First-principles data

the Sr-Cu-Al compound SrCu₂Al₃ (P6/mmm) was studied in PBEsol, where its lowest optical phonon at the zone centre (negative if imaginary) equals 110.7 cm⁻¹, its resistivity from phonons at 300 K (in the basal plane) equals 12.07 μΩ cm, its resistivity from phonons at 300 K (along c) equals 8.097 μΩ cm, its electron-phonon coupling constant λ equals 0.262 and its electrons' mean free path at 300 K equals 15.19 nm.

the V-Rh compound VRh (Cmmm) (+1.6% uniaxial strain along [001]) was studied in r2SCAN, where its lowest optical phonon at the zone centre (negative if imaginary) equals 141.4 cm⁻¹.